Computed values

transition state of the ligand-exchange reaction Ir(CH$_{2}$CHCH$_{2}$)(CO)$_{3}$ + SiH$_{3}$N(CH$_{3}$)$_{2}$ → Ir(N(CH$_{3}$)$_{2}$)(CO)$_{3}$ + SiH$_{3}$CH$_{2}$CHCH$_{2}$ in the gas phase, on the singlet potential energy surface by ωB97X-D3(BJ) => breaking iridium–carbon bond distance 2.28 Å, bond order (Mayer) of the Ir–C bond undergoing cleavage 0.62, breaking silicon–nitrogen bond distance 1.91 Å, bond order (Mayer) of the Si–N bond undergoing cleavage 0.70, Ir···N separation in the nascent bond 2.16 Å, Mayer bond order of the forming Ir-N bond 0.47
transition state of the gas-phase ligand exchange Ir(EtCp)(CO)2 + AlCl3 → IrCl(CO)2 + Al(EtCp)Cl2, step 2 of the 2-step path with 2S+1 = 1 by ωB97X-D3(BJ) => Ir-C internuclear distance for the bond broken in going from reactants to products 2.56 Å, Mayer bond order of the reaction's scissile Ir–C bond 0.37, Al-Cl internuclear distance for the bond broken in going from reactants to products 2.23 Å, Mayer bond order of the reaction's scissile Al–Cl bond 0.80, iridium–chlorine distance for the bond that the reaction forms 2.45 Å, Ir–Cl Mayer BO (bond made in the reaction) 0.40
the gas-phase ligand exchange Ir(cod)Cp + Al(CH3)3 → Ir(CH3)(cod) + Al(CH3)2Cp, cod: 1,5-cyclooctadiene by ωB97X-D3(BJ) => Ir–C bond distance (reacting bond, first reactant) 2.19 Å, Ir-C Mayer BO (reacting bond, reactant 1) 1.99, q$_{Hirshfeld}$(Ir) in the first reactant 0.19 e, Al–C bond length (reacting bond, second reactant) 1.96 Å, MBO(Al–C) for the reacting bond in the second reactant 1.05, Hirshfeld charge of the aluminum atom in the second reactant 0.59 e
the gas-phase ligand exchange Ir(Me-amd)(CO)2 + Zn(C2H5)2 → Ir(C2H5)(CO)2 + Zn(Me-amd)(C2H5), Me-amd: N,N'-dimethylacetamidinate by ωB97X-D3(BJ) => Ir–C internuclear separation for the new bond in the first-listed product 2.08 Å, Mayer's bond order for the new iridium-carbon bond in the first-listed product 0.79, charge on Ir in the first product from Hirshfeld population analysis -0.02 e
gas-phase ligand exchange Ir(hfac)(CO)$_{2}$ + Al(CH$_{3}$)$_{3}$ → Ir(CH$_{3}$)(CO)$_{2}$ + Al(hfac)(CH$_{3}$)$_{2}$, hfac: hexafluoroacetylacetonate by ωB97X-D3(BJ) => Ir–C internuclear separation for the new bond in the first-listed product 2.06 Å, Mayer's bond order for the new iridium-carbon bond in the first-listed product 0.90, charge on Ir in the first product from Hirshfeld population analysis 0.12 e, length of the newly formed Al–O bond in the second product 1.88 Å, Al-O Mayer BO (bond formed, product 2) 1.23, net charge on Al in the second product from Hirshfeld population analysis 0.52 e